Calculated properties

Within GGA-PBEsol, La2PbSnO6 (space group R-3) is found to have a Debye temperature from elastic constants of 314.2 K.
alpha-Mg was studied in PET-OMat-S (machine-learned potential), where its Debye temperature from elastic constants equals 387.9 K. When it is measured, the Debye temperature is 406 K.
Ga2AlP3 (space group P3m1) was studied in GGA-PBE, where its Debye temperature from elastic constants equals 455.9 K.
ZrTaC2 (space group P4/mmm) was studied in GGA-PBE, where its Debye temperature from elastic constants equals 642.8 K.